Calculated properties

According to PBEsol, the band of the Si-O stretch of OH bonded to Si (mixed with the motion of the slab's own bonds; 4 modes per cell) at the reacting site before the step O-H* + SiMe2(NMe2)2 → O-SiMe(NMe2)2* + CH4 on amorphous SiO2 surface carrying 4.1 × 10¹⁴ OH/cm² (simulation cell of 1.5 nm²) (remark: one small patch, and a learned potential made the glass) has a bond length averaged over the stretching bonds of 1.630 Å. At the r²SCAN+rVV10 level, the band of the symmetric C-H stretch of CH3 bonded to N (3 modes per cell) at the reacting site after the step Si-H* + Hf(NEtMe)4 → Si-Hf(NEtMe)3* + HNEtMe on dimerized Si(100) slab (2×1 reconstruction, one terminal H per dimer atom) (simulation cell of 1.2 nm²) (remark: the product may have lower forms) shows a bond length averaged over the stretching bonds of 1.101 Å and a Cartesian interatomic force constant along the bond of 27.6 eV/Å². At the rev-vdW-DF2 level, the band of the symmetric C-H stretch of CH2 bonded to two C (mixed with the symmetric C-H stretch of CH3 bonded to C; one mode per cell) at the reacting site after the step N-H* + Si(nPr)Cl3 → N-Si(nPr)Cl2* + HCl on β-Si3N4(0001) with surface densities of 6.0 nm⁻² for NH2 and 6.0 nm⁻² for NH (simulation cell of 1.5 nm²) (remark: the product may have lower forms) shows a bond length averaged over the stretching bonds of 1.106 Å.